Computed values

Within PBE0-D3(BJ)//ωB97X-D3(BJ), the gas-phase dissociative ionization e⁻ + GeEt2Cl2 → GeEt2Cl + Cl⁺ + 2 e⁻ (remark: not checked against measurements) is found to have a thermochemical threshold at 0 K of 17.23 eV.
An O atom (bonded to 3 In; 3.99 Å from the defect) at interstitial H (charge -1; as a hydroxyl; nearest metals In at 2.5 Å, In at 2.6 Å, In at 2.8 Å, In at 2.8 Å and Zn at 3.4 Å) in amorphous In-Ga-Zn oxide (In:Ga:Zn = 10:1:1) was studied in r²SCAN (remark: not checked against measurements; a learned potential made the glass; it may ionize in a larger cell; metals trap two of the electrons, and in HSE06 such forms are almost never as stable as charge +1; without the cell's charged background, about 0.2 eV higher per unit of positive charge; with the core hole its sign may differ), where its initial-state O 1s core-level shift (CLS) from the mean O binding energy in the defect-free film equals 0.13 eV and its ΔE_B(O 1s, initial state) with respect to the same site in the defect-free cell equals 0.13 eV.
Within r2SCAN + harmonic transition-state theory, an O vacancy near the interface of amorphous Al2O3 on amorphous SiO2 (5.2 Å into the amorphous Al2O3 from interface 1, total charge +1, reaction: H in the O vacancy → the vacancy + H on a nearby anion) (remark: one path at one site in one model; the products have a lower arrangement; only H's modes are counted, with one too many at the saddle; no tunnelling; not checked against measurements) is found to have a H/D KIE for the reverse step at 125 °C of 1.3 and a H/D KIE for the reverse step at 400 °C of 1.1.
Within PBE0-D3(BJ)/SMD//B3LYP-D4, the H₃O⁺-assisted aqueous reaction of HF with the low-k SiOCH model cluster Si(CH₃)(OH)₂-OSi(OH)₃ that breaks the Si–O bond (associative alternative to the most favorable pathway found, 1 M etchant as a preformed complex, 3 added explicit waters) (remark: this method missed its lab check) is found to have a Gibbs energy of activation at 25 °C taken as the largest increase from the reactants or any preceding minimum of 66.7 kJ mol⁻¹.
tetragonal YC₂ was studied in RPBE, where its a-axis lattice constant equals 3.7168 Å and its unit cell dimension c equals 6.2232 Å. In the lab, it shows a = 3.664, c = 6.169 Å (CaC2 type, 297 K, neutron diffraction).
A C atom (in C3H9Si; bonded to 3 H and Si, and to Al of the surface) of the adsorbed product of the step SiMe3(NMe2) → SiMe3* + NMe2* on bare AlN (101̄0) substrate (coverage 1.08 × 10¹⁴ cm⁻²) was studied in r2SCAN+rVV10 (remark: the product may have lower forms), where its smallest bond length d(C–H) equals 1.09 Å, its largest bond length d(C–H) equals 1.10 Å, its C-Si bond distance equals 1.95 Å, its C–Al bond length to the surface equals 2.26 Å and its height relative to the topmost heavy atom of the surface before adsorption equals 2.0 Å.
Within r2SCAN+rVV10, the band of the symmetric C-H stretch of CH3 bonded to N (2 modes per cell) at the reacting site after the step O-H* + SiMe2(NMe2)2 → O-SiMe2(NMe2)* + HNMe2 on hydroxylated monoclinic HfO₂(1̄11) with terminal and bridging OH densities of 2.3 and 2.3 nm⁻² respectively (1.3 nm² supercell) (remark: such values missed their lab check in r2SCAN+rVV10; the product may have lower forms) is found to have a mean harmonic wavenumber weighted by IR intensity of 2992 1/cm, an anharmonic wavenumber estimated from a Morse potential of 2866 1/cm and a harmonic vibrational frequency upon H-to-D isotopic substitution of 2151 1/cm.
adsorbed Rh(PF₃) on Rh(111) with preadsorbed PF₃ at 3.0 per nm² (1.01 nm² surface supercell) was studied in rev-vdW-DF2, where its q_Bader(ads) equals 0.09 e, its work-function difference between the surface with and without the adsorbate equals -0.01 eV and its upper end of the adsorbate's harmonic vibrational spectrum equals 815 1/cm.